Calculated properties

## gas-phase ion-pair formation e⁻ + MoO2EtCl → MoO2Et⁺ + Cl⁻ + e⁻
r2SCAN-D4//ωB97X-D3(BJ) results
remark: not checked against measurements
0 K thermochemical threshold energy: 9.01 eV

## the gas-phase dissociative ionization e⁻ + NiCl(NH2) → NiCl⁺ + NH2 + 2 e⁻
B2GP-PLYP-D3(BJ)//ωB97X-D3(BJ) results
remark: not checked against measurements
0 K thermochemical threshold energy: 12.31 eV

## gas-phase dissociative electron attachment e⁻ + SnMeF3 → SnMeF2 + F⁻
ωB97M-V//ωB97X-D3(BJ) results
remark: not checked against measurements
0 K thermochemical threshold energy: 1.53 eV

## the gas-phase dissociative electron attachment e⁻ + BOCl → BCl⁻ + O
PBE0-D3(BJ)//ωB97X-D3(BJ) results
remark: not checked against measurements
0 K thermochemical threshold energy: 8.12 eV

## gas-phase dissociative ionization e⁻ + Ti(OMe)3(SMe) → Ti(OMe)3⁺ + SMe + 2 e⁻
ωB97M-V//ωB97X-D3(BJ) results
remark: not checked against measurements
0 K thermochemical threshold energy: 9.48 eV

## gas-phase dissociative attachment (e + GaF<sub>3</sub>(CO) → CO + GaF<sub>3</sub>⁻)
ωB97M-V//ωB97X-D3(BJ) results
remark: not checked against measurements
0 K thermochemical threshold energy: -1.38 eV

## the gas-phase dissociative ionization e⁻ + SnH2(py) → SnH2⁺ (as loosely held pieces) + pyridine + 2 e⁻, py: pyridine
r2SCAN-D4//ωB97X-D3(BJ) results
remark: not checked against measurements
0 K thermochemical threshold energy: 8.82 eV

## gas-phase dissociative electron attachment e⁻ + MoCp2Br2 → MoCpBr2 + Cp⁻
ωB97M-V//ωB97X-D3(BJ) results
remark: not checked against measurements
0 K thermochemical threshold energy: 0.89 eV

## the gas-phase dissociative ionization e⁻ + SiMe3(NH2) → SiMe3⁺ + NH2 + 2 e⁻
PBE0-D3(BJ)//ωB97X-D3(BJ) results
remark: not checked against measurements
0 K thermochemical threshold energy: 10.67 eV

## gas-phase electron-impact dissociative ionization IrF<sub>5</sub> + e⁻ → F⁺ + IrF<sub>4</sub> + 2e⁻
B2GP-PLYP-D3(BJ)//ωB97X-D3(BJ) results
remark: not checked against measurements; includes a large, rough spin-orbit shift
0 K thermochemical threshold energy: 19.29 eV

## gas-phase dissociative electron attachment e⁻ + NEt3 → NEt2⁻ + C2H5, parent molecule: triethylamine
r2SCAN-D4//ωB97X-D3(BJ) results
remark: not checked against measurements
0 K thermochemical threshold energy: 2.10 eV

## production of OH⁻ plus TiF by dissociative attachment of a free electron to vapor-phase TiF(OH)
B2GP-PLYP-D3(BJ)//ωB97X-D3(BJ) results
remark: not checked against measurements
0 K thermochemical threshold energy: 3.57 eV

## reaction W(CO)(NH<sub>3</sub>)(g) + e⁻ → W(NH<sub>3</sub>)⁺(g) + CO(g) + 2e⁻
CCSD(T)//ωB97X-D3(BJ) results
remark: not checked against measurements
0 K thermochemical threshold energy: 7.44 eV

## electron-impact fragmentation of ZrHCl gas into the cation ZrH⁺ and the atomic anion Cl⁻
B2GP-PLYP-D3(BJ)//ωB97X-D3(BJ) results
remark: not checked against measurements
0 K thermochemical threshold energy: 8.32 eV

## gas-phase negative ion formation via e⁻ + CrO<sub>2</sub>F → CrO<sub>2</sub>⁻ + F
B2GP-PLYP-D3(BJ)//ωB97X-D3(BJ) results
remark: not checked against measurements; the double hybrid and the other functionals disagree; spin-contaminated
0 K thermochemical threshold energy: 1.15 eV

## CF + C⁻ channel of DEA to gaseous C<sub>2</sub>F, parent molecule: fluoroethynyl radical
r2SCAN-D4//ωB97X-D3(BJ) results
remark: not checked against measurements
0 K thermochemical threshold energy: 3.94 eV